Simulation summary

We ran DFT-r2SCAN on AuInSnS3 in Cmcm and found that its m*_h,b is 0.27 m_e, its c-axis hole effective mass is 0.61 m_e and its hole effective mass along the a axis is 0.99 m_e.
We ran DFT-r2SCAN on ScMgZrZn in P4mm, #99 and found that its N_3d(E_F) of Sc in states/(eV·Sc atom) is 0.71, its N_4d(E_F) of Zr in states/(eV·Zr atom) is 0.79 and its N_3d(E_F) of Zn in states/(eV·Zn atom) is 0.008.
When V4Ge2CN in P-3m1 is calculated with DFT-r2SCAN, the unscreened Drude plasma energy is 3.89 eV, the minimum principal-axis bare plasma energy ħω_p,min is 2.77 eV, the lowest plasmon frequency is 18.47 eV, the negative of the ratio of the real to the imaginary part of the permittivity at 633 nm is 0.14, the solar absorptance α_s (opaque) is 42 % and the visible transmittance T_vis at a film thickness of 10 nm is 28 %.
We ran DFT-r2SCAN on the Mössbauer hyperfine parameters of 151Eu in LiEu₂IrO₆ in P2₁/c, #14 and found that its δ_IS (Eu, rel. to EuF₃) is -2.5 mm/s.
We ran DFT-r2SCAN on Mn₅Co in Cmmm, #65 and found that its C11 is 213 GPa, its C12 is 76.1 GPa, its C13 is -2.7 GPa, its C22 is 121 GPa, its C23 is 78.3 GPa and its C33 is 210 GPa.
When Sc2Ir3Ga in P63/mmc is calculated with DFT-r2SCAN, the reflectivity at 450 nm is 56 %, the reflectivity at 550 nm is 49 %, the reflectivity at 633 nm is 52 % and the reflectivity at 650 nm is 53 %.
When NbV₄Ni₄P₄ in I4/m, #87 is calculated with DFT-r2SCAN, the G-modulus is 111 GPa, the Young's modulus E is 284 GPa, the negative ratio of transverse to axial strain is 0.28, the theoretical density is 6.94 g/cm³, the K is 211 GPa and the universal anisotropy index (5G_V/G_R + K_V/K_R − 6) is 0.04.
When LiCuF4 in C2/m is calculated with r2SCAN shifted to the HSE06 gap, the n(0) is 1.68, the optical dielectric constant is 2.82, the n(589 nm) is 1.73, the optical anisotropy Δn in the long-wavelength limit is 0.384, the birefringence at a wavelength of 589 nm is 0.433 and the Abbe no. is 18.